DFT results

1. rhombohedral Zr2Ti3Ru [R-3m]: DFT-r2SCAN wavelength (dip in reflectance) 650 nm, reflectance (dip in reflectance) 55 %
2. tetragonal Y2AgZn4Ga3 [P-4m2]: DFT-r2SCAN wavelength (dip in reflectance) 470 nm, reflectance (dip in reflectance) 50 %
3. Sr8Au3In4N5 [Immm]: DFT-r2SCAN wavelength (dip in reflectance) 570 nm, reflectance (dip in reflectance) 40 %
4. tetragonal RhIn5 [I4/mcm]: DFT-r2SCAN wavelength (dip in reflectance) 420 nm, reflectance (dip in reflectance) 60 %
5. Y3MgIr2PdZn2 [Amm2]: DFT-r2SCAN wavelength (dip in reflectance) 470 nm, reflectance (dip in reflectance) 52 %
6. tetragonal BaCuBiSb [P4/nmm]: r2SCAN+rVV10 wavelength (dip in reflectance) 510 nm, reflectance (dip in reflectance) 26 %
7. Ti3AuC [Cmcm]: DFT-r2SCAN wavelength (dip in reflectance) 400 nm, reflectance (dip in reflectance) 41 %
8. orthorhombic Mg2TiRh3 [Cmmm]: DFT-r2SCAN wavelength (dip in reflectance) 530 nm, reflectance (dip in reflectance) 47 %
9. trigonal Sr3Fe2RuO9 [P-3m1]: r2SCAN+U wavelength (dip in reflectance) 440 nm, reflectance (dip in reflectance) 23 %
10. L12 TiZn3 [Pm-3m]: DFT-r2SCAN wavelength (dip in reflectance) 460 nm, reflectance (dip in reflectance) 35 %
11. rhombohedral V6Mo [R-3]: DFT-r2SCAN wavelength (dip in reflectance) 430 nm, reflectance (dip in reflectance) 51 %
12. tetragonal LaSnO [P4/nmm]: DFT-r2SCAN wavelength (dip in reflectance) 570 nm, reflectance (dip in reflectance) 40 %
13. orthorhombic La3Sn2Ge2 [Immm]: DFT-r2SCAN wavelength (dip in reflectance) 600 nm, reflectance (dip in reflectance) 41 %
14. Ti8CO3 [C2/m]: DFT-r2SCAN wavelength (dip in reflectance) 430 nm, reflectance (dip in reflectance) 44 %
15. cubic AlCr2S4 [Fd-3m]: DFT-r2SCAN wavelength (dip in reflectance) 410 nm, reflectance (dip in reflectance) 19 %
16. orthorhombic ordered ZrGa1.5Al1.5 [Pmmm]: DFT-r2SCAN wavelength (dip in reflectance) 530 nm, reflectance (dip in reflectance) 47 %
17. orthorhombic Sr2Pd2Bi [Immm]: r2SCAN+rVV10 wavelength (dip in reflectance) 390 nm, reflectance (dip in reflectance) 36 %
18. orthorhombic Y2AuS [Cmcm]: DFT-r2SCAN wavelength (dip in reflectance) 400 nm, reflectance (dip in reflectance) 20 %
19. MgCu4Ge2 [R-3m]: DFT-r2SCAN wavelength (dip in reflectance) 480 nm, reflectance (dip in reflectance) 45 %
20. tetragonal MnAu [P4/mmm]: DFT-r2SCAN wavelength (dip in reflectance) 480 nm, reflectance (dip in reflectance) 42 %
21. CaPtSn2 [P21/m]: DFT-r2SCAN wavelength (dip in reflectance) 650 nm, reflectance (dip in reflectance) 43 %
22. La3Ru2Ga9 [Immm]: DFT-r2SCAN wavelength (dip in reflectance) 630 nm, reflectance (dip in reflectance) 51 %
23. LaNi2SnSb [P4/nmm]: DFT-r2SCAN wavelength (dip in reflectance) 420 nm, reflectance (dip in reflectance) 38 %
24. tetragonal Ti2RuAl [P4/mmm]: DFT-r2SCAN wavelength (dip in reflectance) 410 nm, reflectance (dip in reflectance) 51 %
25. BiCuSnS4 [Imma]: DFT-r2SCAN wavelength (dip in reflectance) 700 nm, reflectance (dip in reflectance) 28 %
26. MgNi6Si4 [P-6m2]: DFT-r2SCAN wavelength (dip in reflectance) 630 nm, reflectance (dip in reflectance) 46 %
27. cubic Sc4ON3 [Pm-3m]: DFT-r2SCAN wavelength (dip in reflectance) 630 nm, reflectance (dip in reflectance) 2 %
28. tetragonal Ca2AgZn4Al3 [P-4m2]: DFT-r2SCAN wavelength (dip in reflectance) 510 nm, reflectance (dip in reflectance) 50 %
29. tetragonal CaMg4Ge2 [P42/mnm]: DFT-r2SCAN wavelength (dip in reflectance) 410 nm, reflectance (dip in reflectance) 56 %
30. trigonal NiAuBi2 [P-3m1]: DFT-r2SCAN wavelength (dip in reflectance) 610 nm, reflectance (dip in reflectance) 63 %
31. Cu2TaGe [P4/mmm]: DFT-r2SCAN wavelength (dip in reflectance) 740 nm, reflectance (dip in reflectance) 43 %
32. cubic CaZrIr4 [F-43m]: DFT-r2SCAN wavelength (dip in reflectance) 740 nm, reflectance (dip in reflectance) 62 %